Simulation summary

| Compound | System | Method | Remark | Oxygen K-edge photoabsorption onset (defined by σ reaching 0.25 Mb) [eV] | Spectral centroid E_c of the oxygen K-edge absorption in the range 528 to 548 eV [eV] | O K-edge NEXAFS peak position (1st of 3) [eV] | Energy of the 2nd of 3 peaks in the O K-edge XANES [eV] | O K-edge absorption peak energy (3rd of 3 peaks) [eV] |
|---|---|---|---|---|---|---|---|---|
| am-InGaZnO4 | O atom (neighbours Ga at 1.91 Å (which has 4 O), Ga at 1.96 Å (5 O), Ga at 1.97 Å (3 O), In at 2.47 Å (6 O); 3.25 Å from the defect) at an O vacancy (charge 0; the missing O was bonded to 1 Ga and 3 Zn; nearest metals Ga at 1.5 Å, Zn at 1.5 Å, Zn at 2.6 Å, Zn at 2.7 Å and Ga at 3.6 Å), smeared by 1 eV, energy axis anchored to the peak position measured for ZnO | r2SCAN with a full core hole | such values missed their lab check; a learned potential made the glass | 532.57 | 538.84 | 535.0 | 537.5 | 539.2 |